DFT results

Compound & Symmetry & Method & Remark & Result \\
\hline
Ir$_4$Si$_5$(100) on a RbSmO$_2$(0001) substrate & - & r2SCAN+rVV10 & this method failed a lab check: work of separation & ideal work of separation (W$_{sep}$) 0.503 J m-2 \\
P63mc BeO(10-10) on P63mc AlN(10-10) & - & r2SCAN+rVV10 & - & ideal work of separation (W$_{sep}$) 1.25 J m-2; shortest interatomic distance across the interface 1.69 Å; interfacial dipole shift -0.204 eV \\
GaAs$_{0.625}$Sb$_{0.375}$/In$_{0.5}$Al$_{0.5}$As heterojunction grown on In$_{0.375}$Al$_{0.625}$As(001) & - & HSE06 + spin-orbit coupling & - & conduction band lineup (In$_{0.5}$Al$_{0.5}$As measured from GaAs$_{0.625}$Sb$_{0.375}$) 0.0954 eV; valence band lineup (GaAs$_{0.625}$Sb$_{0.375}$ measured from In$_{0.5}$Al$_{0.5}$As) 0.606 eV; theoretical E$_g$(GaAs$_{0.625}$Sb$_{0.375}$) 0.766 eV; theoretical E$_g$(In$_{0.5}$Al$_{0.5}$As) 1.47 eV \\
BeF$_2$(10-10)/NiWO$_4$(010) heterojunction & - & r2SCAN+rVV10 with HSE06 band edges & - & valence band lineup (BeF$_2$ measured from NiWO$_4$) -2.78 eV; conduction band lineup (BeF$_2$ measured from NiWO$_4$) 4.40 eV \\
GeS(001) on an InSe(0001) [P6$_3$/mmc] substrate & - & r2SCAN+rVV10 & - & ideal work of separation (W$_{sep}$) 0.192 J m-2; shortest interatomic distance across the interface 3.34 Å; interfacial dipole shift 0.0551 eV \\
SnF$_4$(001) on a GaO$_2$H(100) substrate & - & r2SCAN+rVV10 & - & ideal work of separation (W$_{sep}$) 0.201 J m-2; shortest interatomic distance across the interface 2.27 Å; interfacial dipole shift 0.192 eV \\
CoSi$_2$(110) on a MgO(100) substrate & - & r2SCAN+rVV10 & - & shortest interatomic distance across the interface 2.21 Å; interfacial dipole shift 1.57 eV \\
Zr$_2$Se(100)/cubic ZnS(110) Schottky contact & - & r2SCAN+rVV10 with HSE06 band edges & this method failed a lab check: a barrier's change between two metals on one substrate & n-type barrier height 0.970 eV; p-type barrier height 2.43 eV \\
Pm-3m Fe4N(110) on P-4m2 CdZnTe2(100) [zincblende (110)] & - & r2SCAN+rVV10 with HSE06 band edges & this method failed a lab check: a barrier's change between two metals on one substrate & n-type barrier height 0.596 eV; p-type barrier height 0.934 eV \\
TlInCl$_2$ & No. 123 & HSE06 with spin-orbit coupling where it matters, averaged at 300 K & - & average hole effective mass (HSE06) 0.38 m0 \\
NdMnAsO & No. 129 & r²SCAN & - & ΔE$_f$ -2.1 eV atom⁻¹ \\
CuAu$_3$(100)/SrTiO$_3$(100) Schottky contact & - & r2SCAN+rVV10 with HSE06 band edges & this method failed a lab check: a barrier's change between two metals on one substrate & n-type barrier height 0.224 eV; p-type barrier height 3.11 eV \\
dihafnium silicide & No. 180 & r²SCAN & - & bulk elastic modulus 147 GPa \\
orthorhombic CaSnO$_3$(001)/rhombohedral BaTiO$_3$(11-20) heterojunction & - & r2SCAN+rVV10 with HSE06 band edges & - & valence band lineup (CaSnO$_3$ measured from BaTiO$_3$) -0.132 eV; conduction band lineup (CaSnO$_3$ measured from BaTiO$_3$) 0.409 eV \\
CaHfN$_2$ & No. 166 & PBEsol & - & total magnetic moment per atom 0.0 μ_B/atom \\
Ru(10-11) on a MnF$_2$(100) substrate & - & r2SCAN+rVV10 & this method failed a lab check: work of separation & ideal work of separation (W$_{sep}$) 1.00 J m-2 \\
I4/mmm Sr2TiO4(001) on Pm-3m SrTiO3(100) & - & r2SCAN+rVV10 & - & ideal work of separation (W$_{sep}$) 3.00 J m-2; shortest interatomic distance across the interface 1.94 Å; interfacial dipole shift -2.79 eV \\
F-43m GaAs(100) on C2/m Al2O3(100) & - & r2SCAN+rVV10 & - & ideal work of separation (W$_{sep}$) 0.507 J m-2; shortest interatomic distance across the interface 2.12 Å; interfacial dipole shift 0.988 eV \\
Ta$_2$Se contact to 1L MoS$_2$ & - & r2SCAN+rVV10 with HSE06 band edges & this method failed a lab check: a barrier's change between two contacts, against spectra & n-type barrier height 0.167 eV; p-type barrier height 1.91 eV \\
ZrTe(10-10) on a CdSiAs$_2$(101) substrate & - & r2SCAN+rVV10 & this method failed a lab check: work of separation & ideal work of separation (W$_{sep}$) 0.197 J m-2 \\
F-43m AlP(100) on Fm-3m CaO(100) & - & r2SCAN+rVV10 & - & ideal work of separation (W$_{sep}$) 1.47 J m-2; shortest interatomic distance across the interface 1.82 Å; interfacial dipole shift 2.81 eV \\
LiCl(100) on a La$_2$SiO$_5$(100) substrate & - & r2SCAN+rVV10 & - & ideal work of separation (W$_{sep}$) 0.776 J m-2; shortest interatomic distance across the interface 1.86 Å; interfacial dipole shift 0.836 eV \\
V(110) on TiO2-ended BaTiO3(001) (cubic perovskite structure) & - & r2SCAN+rVV10 & - & separation between the metal and substrate slabs 1.50 Å \\
Ta2Ga & I4/mmm & r²SCAN & the magnetic order is undecided & max. atomic moment 0.13 μ_B; saturation magnetisation μ_0M_s 0.09 T; magnitude of the spin polarisation of the Fermi-level density of states 5 %; E(lowest non-FM order) − E(FM) 1.5 meV per magnetic atom \\
CuAu(101) coating on HfO$_2$(100) (polar orthorhombic hafnia structure) & - & r2SCAN+rVV10 & this method failed a lab check: a work of adhesion's change between two substrates & separation work 0.850 J m-2; adhesion work (no more than twice the surface energy of the metal) 0.851 J m-2; contact angle 113 deg \\
amorphous AlPO$_4$/4H-SiC & - & dielectric-dependent PBE0 & a learned potential made the glass & theoretical forbidden gap width of the dielectric 9.06 eV \\
RuO$_2$(110) on a ZnF$_2$(110) substrate & - & r2SCAN+rVV10 & - & shortest interatomic distance across the interface 1.98 Å; interfacial dipole shift -1.22 eV \\
Ca$_{0.5}$Pb$_{0.5}$SnO$_3$/AgNbO$_3$ heterojunction grown on SrTiO$_3$(001) & - & a dielectric-dependent hybrid + spin-orbit coupling & this method failed a lab check: barrier for electrons & conduction band lineup (AgNbO$_3$ measured from Ca$_{0.5}$Pb$_{0.5}$SnO$_3$) -1.40 eV \\
P-3m1 MgI2(0001) on Fm-3m ZrO2(111) & - & r2SCAN+rVV10 & - & ideal work of separation (W$_{sep}$) 0.247 J m-2; shortest interatomic distance across the interface 3.32 Å; interfacial dipole shift -0.0681 eV \\
NdRhO$_3$(100) on a CuGaSe$_2$(110) substrate & - & r2SCAN+rVV10 & - & ideal work of separation (W$_{sep}$) 1.60 J m-2; shortest interatomic distance across the interface 1.88 Å; interfacial dipole shift -0.357 eV \\
P2/c ZnWO4(010) on P2/c NiWO4(010) & - & r2SCAN+rVV10 & - & ideal work of separation (W$_{sep}$) 1.19 J m-2; shortest interatomic distance across the interface 2.25 Å; interfacial dipole shift -0.210 eV \\
Fm-3m KF(100) on Fm-3m CaF2(110) & - & r2SCAN+rVV10 & - & ideal work of separation (W$_{sep}$) 0.819 J m-2; shortest interatomic distance across the interface 2.35 Å; interfacial dipole shift -1.25 eV \\